amorphous In-Ga-Zn-O (In:Ga:Zn = 4:1:1), O atom (neighbours In at 2.15 Å (which has 5 O), In at 2.18 Å (5 O), Zn at 2.20 Å (5 O), In at 2.34 Å (6 O); 6.32 Å from the defect) at an O vacancy holding one H (charge 0; as H on metal; the missing O was bonded to 3 In and 1 Zn; nearest metals Zn at 1.6 Å, In at 2.1 Å, In at 2.2 Å, In at 3.6 Å and In at 3.6 Å) by HSE06 on r²SCAN geometries (remark: not checked against measurements; a learned potential made the glass; this form is never the stable one in HSE06) → isotropic ¹⁷O hyperfine constant a_iso -51.0 MHz, principal ¹⁷O HFCC (smallest in magnitude) -34.1 MHz, intermediate-magnitude principal component of the oxygen-17 hyperfine interaction -34.6 MHz, oxygen-17 principal hyperfine parameter A of largest magnitude -84.2 MHz